Compound & Functional & Remark & Energy of the surface-bond-breaking configuration relative to the lowest-energy intact configuration [eV] \\
\hline
Ni_6 supported on CH$_3$-passivated Si(111), every top-layer Si atom capped by a single CH$_3$ & r²SCAN+rVV10 & this method missed its lab check; reactions weren't searched for, so a lower one may exist & 0.84 \\
Re_3 cluster on β-Si$_3$N$_4$(10$\bar{1}$0) with 4.5 NH$_2$ and 4.5 NH groups per nm² & r²SCAN+rVV10 & this method missed its lab check; reactions weren't searched for, so a lower one may exist & -1.38 \\